First-principles data

amorphous HfO2 surface with an OH density of 6.7 nm⁻², reaction O-H* + HfCl4 → O-HfCl3* + HCl at a full inhibitor layer of 1,2,4-triazole (bound by triazole + OH* → C2H2N3* + H2O; 4.2 per nm²), less one molecule per cell,, 1.19 nm² supercell, gas pressure 10 Pa by transition-state theory on optB88-vdW//r2SCAN+rVV10 (remark: not checked against measurements; an unconfirmed saddle; one patch of a glass that a learned potential made; with estimated vibrations) → Arrhenius E_a of the reaction from the adsorbed state at 250 °C 1.15 eV, common logarithm of the forward reaction rate coefficient (per second, from the adsorbed state) at 250 °C 2.1, log10 of the reactive sticking coefficient at 250 °C -2.0